{"formula": "gas-phase dissociation InMe(NMe3)⁺ → InMe⁺ + NMe3", "xc": "ωB97M-V//ωB97X-D3(BJ)", "remark": "not checked against measurements", "D(0 K) [eV]": 1.46}
{"formula": "reaction of Si(OH)3(OGa(OH)2(H2O)) with H3PO4 in water to give Si(OH)3(OP(O)(OH)2) and Ga(OH)3(H2O)", "case": "un-ionized molecules at 1 M in pure water, without explicit solvation", "xc": "ωB97M-V/C-PCM//B3LYP-D4", "remark": "checked against only a few measurements", "free energy of reaction ΔG_r (T = 25 °C) [kJ mol⁻¹]": 22.1}
{"formula": "polar orthorhombic ZrO2 (space group 29) with cation-site Gd at 6.25% and compensating O vacancies on 1.56% of the O sublattice", "case": "(001) layer under equibiaxial strain of +2%, one Zr30Gd2O63 special quasi-random cell, domain-wall-free switching through Pbcm with oxygen displaced across the cation layers", "xc": "PBEsol", "remark": "not checked against measurements", "switching barrier E_b [meV per formula unit]": 152.2, "energy difference between the reversed and initial states at fixed dopant positions [meV per formula unit]": 12.4, "P_s = ΔP/2 along the c axis [μC/cm²]": 69.2}
{"formula": "BH3 on unpassivated C54-TiSi2(001)", "case": "molecular adsorbate, areal density 0.64 nm⁻²", "xc": "r2SCAN+rVV10", "remark": "the thin slab distorts; the surface is metastable, as it has a lower form; a bond of the surface opens", "net Bader charge of the adsorbate [e]": -1.08, "ΔΦ [eV]": 0.26}
{"formula": "polar Pca2₁ Hf0.5Zr0.5O2 with cation-site fractions of 6.25% Ga and 6.25% Ta", "case": "stress-free cell, one SQS of composition Hf14Zr14Ga2Ta2O64, uniform +P to -P reversal, polar ↔ spacer layers", "xc": "LDA", "remark": "the same calculation in r2SCAN+rVV10 missed its lab check; another path to the same state is lower; real films switch at far lower fields", "homogeneous-switching coercive field from the path's steepest slope, forward [MV/cm]": 17.9, "intrinsic coercive field from max. dE/dP along the path, backward switching [MV/cm]": 15.9}
{"formula": "Ni2HfSb", "sg": "P63/mmc", "case": "r2SCAN-relaxed structure", "xc": "PBEsol + Boltzmann transport with a constant mean free path", "remark": "the same calculation in r2SCAN missed its lab check; so anisotropic that a polycrystal's value can lie far from the mean", "low-field Hall coefficient R_0 for H ∥ a at T = 295 K [×10⁻¹⁰ m³/C]": 2.33, "low-field ordinary Hall coefficient R_H at 295 K for B ∥ c [×10⁻¹⁰ m³/C]": 4.99, "directionally averaged low-field Hall coefficient R_0 at T = 295 K [×10⁻¹⁰ m³/C]": 3.21}
{"formula": "surface reaction CH3C(CH2)(CH3)N_ads → CH3C(CH2)CH3_ads + N_ads on single-crystal Mo(321)", "xc": "harmonic transition-state theory on rev-vdW-DF2", "remark": "this method missed its lab check on barriers", "log10(k_1/s⁻¹), forward step, T = 200 °C": 4.4, "log10(k_1/s⁻¹), forward step, T = 300 °C": 6.0, "log10(k_1/s⁻¹), forward step, T = 400 °C": 7.2, "log10 of the reverse rate constant in s⁻¹ at 300 °C, per site at unit coverages": 3.3}
{"formula": "polar Pca2₁ HfO2 with cation-site fractions of 3.12% In and 3.12% Ta", "case": "zero stress, one Hf30InTaO64 special quasirandom structure (SQS)", "xc": "PBEsol", "remark": "not checked against measurements", "⟨ε_∞⟩": 5.17}
{"formula": "β-Si3N4(0001) with 6.0 NH2/nm² and 6.0 NH/nm²", "case": "band of the symmetric C-H stretch of CH3 bonded to O (one mode per cell) at the reacting site after the step N-H* + Hf(MeCp)2Me(OMe) → N-Hf(MeCp)2(OMe)* + CH4, computational cell 1.5 nm² in area", "xc": "r2SCAN+rVV10", "remark": "the product may have lower forms", "mean length of the bonds involved in the stretch [Å]": 1.099, "Cartesian force constant of the bonded pair projected onto the bond axis [eV/Å²]": 27.8}
{"formula": "WCl6(g) → W(s) + 3 Cl2(g)", "xc": "r2SCAN+rVV10//rev-vdW-DF2", "remark": "this method missed its lab check, putting depositions too far uphill", "electronic contribution to the reaction energy [eV]": 6.91, "Δ_rG at 200 °C, p_i = 1 bar for every gas [eV]": 5.48, "Δ_rG at 300 °C, p_i = 1 bar for every gas [eV]": 5.20, "Δ_rG at 400 °C, p_i = 1 bar for every gas [eV]": 4.93}
{"formula": "Au2Pb", "sg": "Fd-3m", "case": "r2SCAN-relaxed structure", "xc": "HSE06 + Boltzmann transport with a constant relaxation time", "remark": "the same calculation in r2SCAN missed its lab check on Hall coefficients for a constant mean free path", "initial slope dρ_H/dB of the ordinary Hall resistivity at 295 K (negative if electron-like) [×10⁻¹⁰ m³/C]": -13.1}
{"formula": "AlCl3 on a fluorinated bixbyite In2O3(111) slab with 10.1 surface F per nm²", "case": "molecular adsorbate, areal density 0.56 nm⁻²", "xc": "r2SCAN+rVV10", "remark": "one of several forms of this termination; a bond of the surface opens", "min. d(Cl–In), adsorbate Cl to surface In [Å]": 2.67, "min. d(Al–F), adsorbate Al to surface F [Å]": 1.72, "largest change in Al–Cl bond distance upon adsorption [Å]": 0.116}